First-principles data

Formula & Space group & System & Functional & Remark & Result \\
\hline
Mg$_{2}$Ga & #129 & lattice parameters set to Mg$_{2}$Si values & LAK & - & D(E) averaged from about 0.2 eV below to about 0.2 eV above E$_{F}$ 0.332 states/eV per atom \\
Ru3PdAl4 & Pmmm & - & hybrid DFT (HSE06) & - & D(E) averaged from about 0.2 eV below to about 0.2 eV above E$_{F}$ 0.226 states/eV per atom \\
PdNi & #221 & - & r2SCAN+SOC & - & D(E) averaged from about 0.2 eV below to about 0.2 eV above E$_{F}$ 0.981 states/eV per atom; largest on-site spin moment 0.914 Bohr magnetons; largest orbital moment magnitude on any atom 0.077 Bohr magnetons \\
PdPtAgAl & #139 & lattice parameters set to PdPtAgGa values & DFT (PBEsol) & - & D(E) averaged from about 0.2 eV below to about 0.2 eV above E$_{F}$ 0.269 states/eV per atom \\
SrSnC & #129 & - & r2SCAN+rVV10 & - & D(E) averaged from about 0.2 eV below to about 0.2 eV above E$_{F}$ 0.308 states/eV per atom \\
Sn$_{7}$C & #215 & - & HSEsol & - & D(E) averaged from about 0.2 eV below to about 0.2 eV above E$_{F}$ 0.168 states/eV per atom \\
Mg$_{3}$AgAl$_{3}$Ge$_{2}$ & #189 & - & optB88-vdW & - & D(E) averaged from about 0.2 eV below to about 0.2 eV above E$_{F}$ 0.302 states/eV per atom \\
Ag2CuIn & F-43m & - & LAK & - & D(E) averaged from about 0.2 eV below to about 0.2 eV above E$_{F}$ 0.255 states/eV per atom; Fermi velocity averaged over the Fermi surface 13.84 10⁵ m/s \\
MgCu & #63 & lattice parameters set to MgZn values & MS0 & - & D(E) averaged from about 0.2 eV below to about 0.2 eV above E$_{F}$ 0.352 states/eV per atom; Fermi velocity averaged over the Fermi surface 9.466 10⁵ m/s \\
3R-niobium disulfide & - & +3% shear deformation between [11$\bar{2}$0] and [0001] & GFN1-xTB (tight binding) & doubtful: it relaxed to a cell whose proportions differ from the given one's by over 8% & D(E) averaged from about 0.2 eV below to about 0.2 eV above E$_{F}$ 1.404 states/eV per atom; Fermi velocity averaged over the Fermi surface 1.180 10⁵ m/s; energy relative to the unstrained structure -0.760 meV per atom; shear component of the stress tensor -0.436 GPa \\
IrPtSi$_{2}$ & #31 & - & LAK & - & D(E) averaged from about 0.2 eV below to about 0.2 eV above E$_{F}$ 0.121 states/eV per atom \\
NbMo$_{6}$ & #166 & - & DFT-LDA & - & D(E) averaged from about 0.2 eV below to about 0.2 eV above E$_{F}$ 0.531 states/eV per atom \\
YTi2InC & P4/mmm & on the lattice of ScTi2InC & N12 & - & D(E) averaged from about 0.2 eV below to about 0.2 eV above E$_{F}$ 0.657 states/eV per atom \\
V3Ni & Pm-3n & - & hybrid DFT (HSE06) & - & D(E) averaged from about 0.2 eV below to about 0.2 eV above E$_{F}$ 0.682 states/eV per atom \\
RuPd & #129 & - & DFT (r2SCAN) & - & D(E) averaged from about 0.2 eV below to about 0.2 eV above E$_{F}$ 0.998 states/eV per atom; Fermi velocity averaged over the Fermi surface 4.762 10⁵ m/s; direction-averaged ω$_{p}$ 7.263 eV; ω$_{p}$ (basal plane) 8.087 eV; Drude plasma frequency for light polarized along c 5.242 eV; direction-averaged resistivity scaling figure of merit (ρ$_{0λ}$) 5.255 10⁻¹⁶ Ω m² \\
rhombohedral nickel carbide & - & under uniaxial strain of +2% in the [11$\bar{2}$0] direction & hybrid DFT (HSE06) & - & D(E) averaged from about 0.2 eV below to about 0.2 eV above E$_{F}$ 0.357 states/eV per atom; energy relative to the unstrained structure 1.576 meV per atom; σ$_{uniaxial}$ (tensile > 0) 2.942 GPa \\
LaGaZn & #12 & - & SG4 & - & D(E) averaged from about 0.2 eV below to about 0.2 eV above E$_{F}$ 0.499 states/eV per atom \\
titanium monosulfide & #189 & - & DFT-LDA & - & D(E) averaged from about 0.2 eV below to about 0.2 eV above E$_{F}$ 0.570 states/eV per atom \\
ScIrGa$_{2}$ & #63 & P = 1.5 GPa & DFT (PBEsol) & - & D(E) averaged from about 0.2 eV below to about 0.2 eV above E$_{F}$ 0.591 states/eV per atom \\
Ti$_{2}$W & #139 & - & vdW-DF2 & - & D(E) averaged from about 0.2 eV below to about 0.2 eV above E$_{F}$ 1.886 states/eV per atom; Fermi velocity averaged over the Fermi surface 2.505 10⁵ m/s \\
MgNiO2 & I41/amd & +2% biaxial strain in the (001) plane & DFT (PBEsol) & not the ground state & D(E) averaged from about 0.2 eV below to about 0.2 eV above E$_{F}$ 0.276 states/eV per atom; spin polarisation in the vicinity of the Fermi level -10.34 %; largest on-site spin moment 1.448 Bohr magnetons; energy relative to the unstrained structure 7.256 meV per atom; average in-plane normal stress (+ tensile, − compressive) 6.103 GPa \\
Sc$_{2}$Pd$_{4}$ZnGa & #123 & - & DFT (r2SCAN) & - & D(E) averaged from about 0.2 eV below to about 0.2 eV above E$_{F}$ 0.511 states/eV per atom \\
Sc2AlTl & Fm-3m & - & MS0 & - & D(E) averaged from about 0.2 eV below to about 0.2 eV above E$_{F}$ 0.622 states/eV per atom; Fermi velocity averaged over the Fermi surface 3.321 10⁵ m/s \\
Y$_{3}$RhAl$_{3}$Sn$_{2}$ & #189 & - & HSE12s & - & D(E) averaged from about 0.2 eV below to about 0.2 eV above E$_{F}$ 0.219 states/eV per atom; Voigt–Reuss–Hill shear modulus 62.00 GPa; modulus of elasticity (Hill average) 150.4 GPa; C$_{11}$ 143.8 GPa; C$_{12}$ 47.14 GPa; C$_{13}$ 58.76 GPa \\
VNbCN & R-3m & - & DFT (r2SCAN) & - & D(E) averaged from about 0.2 eV below to about 0.2 eV above E$_{F}$ 0.417 states/eV per atom \\
Ti3W5 & C2 & - & hybrid DFT (HSE06) & - & D(E) averaged from about 0.2 eV below to about 0.2 eV above E$_{F}$ 0.771 states/eV per atom \\
HfV3Ga2C2 & P3m1 & - & rev-vdW-DF2 & - & D(E) averaged from about 0.2 eV below to about 0.2 eV above E$_{F}$ 0.541 states/eV per atom \\
CoPtSi$_{4}$ & #123 & P = 3 GPa & BLYP & - & D(E) averaged from about 0.2 eV below to about 0.2 eV above E$_{F}$ 0.238 states/eV per atom \\
IrRhAl$_{4}$ & #12 & - & DFT (PBEsol) & - & D(E) averaged from about 0.2 eV below to about 0.2 eV above E$_{F}$ 0.217 states/eV per atom; Voigt–Reuss–Hill shear modulus 109.3 GPa; modulus of elasticity (Hill average) 272.9 GPa; direction-averaged ω$_{p}$ 4.494 eV; direction-averaged resistivity scaling figure of merit (ρ$_{0λ}$) 18.67 10⁻¹⁶ Ω m²; Poisson's ratio (Voigt–Reuss–Hill average) 0.248 \\
Ti$_{2}$RuRh & #225 & - & DFT-LDA & - & D(E) averaged from about 0.2 eV below to about 0.2 eV above E$_{F}$ 0.869 states/eV per atom; Fermi velocity averaged over the Fermi surface 3.370 10⁵ m/s \\
Fe$_{9}$Ge & #12 & P = 10 GPa & hybrid DFT (HSE06) & - & D(E) averaged from about 0.2 eV below to about 0.2 eV above E$_{F}$ 0.313 states/eV per atom; spin polarisation in the vicinity of the Fermi level -30.00 %; largest on-site spin moment 3.005 Bohr magnetons \\
Ti3GaAl2 & Cmmm & - & DFT-LDA & - & D(E) averaged from about 0.2 eV below to about 0.2 eV above E$_{F}$ 0.835 states/eV per atom \\